Calculated properties

Si, Pt_Si–Sb_Si, net spin 1 μB at charge 0 and 0 μB at charge -1 / HSE06 (remark: the spin is unsure; from an extrapolated curve; such barriers missed their lab check, and real ones can be far lower) / hole capture barrier Eb (classical, CCD, initial charge state q = -1) 0.93 eV
4H-SiC [P6_3mc], Mg_Si–H_i, on the quasi-cubic site of Si, net spin 1 μB at charge 0 and 0 μB at charge -1 / DD-r²SCAN (remark: from an extrapolated curve; such barriers missed their lab check, and real ones can be far lower) / hole capture barrier Eb (classical, CCD, initial charge state q = -1) 0.28 eV
monoclinic HfO2, Sn_Hf–Li_i, net spin 0 μB at charge +1 and 1 μB at charge 0 / HISS (remark: one charge is never the lowest (negative U); from an extrapolated curve; such barriers missed their lab check, and real ones can be far lower) / classical e⁻ capture barrier (CCD curve crossing, q_initial = +1) 0.01 eV / Marcus barrier for electron capture in charge state +1 0.01 eV